Computed values

H diffusion along the coincidence interface of W(001) with TiN(001), matched at 8:9 surface cells, rotated by 45°, TiN strained by -0.2% and -0.2% by RPBE (remark: the same calculation in r2SCAN missed its lab check; an idealized interface) => energy of the substitutional H above the most stable state of H there 0.00 eV, energy of the interstitial H above the most stable state of H there 0.01 eV
H diffusion along the Σ11 (113)[1-10] symmetric tilt grain boundary in fcc Ag by DFT (PBEsol) (remark: the same calculation in r2SCAN missed its lab check) => energy of the substitutional H above the most stable state of H there 0.77 eV, energy of the interstitial H above the most stable state of H there 0.00 eV